compound	symmetry	case	method	surface energy γ [J/m2]
Ti5Nb	Cm	(010) surface, 4.3 Å film	r²SCAN	2.05